When Mg on Si's site next to interstitial F in alpha-quartz SiO2 (space group P3221) (charge -2, spin 1/2, about C1 symmetry, nucleus: O with 2 Si at 1.59 to 1.69 Å, 2.34 Å from the atom with the most spin) is calculated with PBEsol on HSE06 geometries, the isotropic hyperfine interaction with the oxygen-17 nucleus is -8.09 MHz, the oxygen-17 anisotropic hyperfine constant b, defined by A∥ = a + 2b is -14.8 MHz, the ¹⁷O NQCC is -4.12 MHz and the spin-up minus spin-down electron count in the atom's Voronoi cell is 0.086 electrons.